Computed values

## amorphous SiO₂ surface bearing 4.1 OH groups per nm², reaction O-H* + Si(NCO)4 → O-Si(NCO)3* + HNCO, at a gas pressure of 10 Pa, in a 1.45 nm² simulation cell
transition-state theory on rev-vdW-DF2//r2SCAN+rVV10 results
remark: this method missed its lab check on sticking probabilities; one patch of a glass that a learned potential made; the adsorbed and transition states count from slightly different forms of the surface; the slab has a lower form
Arrhenius activation energy E_a with the adsorbed state as initial state, T = 250 °C: 1.12 eV
log10 of the first-order rate constant for reaction of the adsorbed species, in s⁻¹, at 250 °C: 1.4